With r2SCAN on r2SCAN+rVV10 geometries, we obtain for a surface Zr atom (bonded to 6 O, and to O of the adsorbate; 1.4 Å below the adsorbate-free surface's top heavy atom; one of 2 alike) beside reacted CF3COOH (split into C2F3O2 (on Zr) and H (on O)) on pristine monoclinic ZrO₂(1̄11) (coverage 0.75 per nm²) (remark: other products may be lower) a ground-state Bader charge of Zr of 2.66 e, a q_Bader(Zr) with the core hole (hole charge included) of 2.71 e and a peak-to-peak variation of the initial-state zirconium 3d5/2 shift among like atoms of 0.17 eV.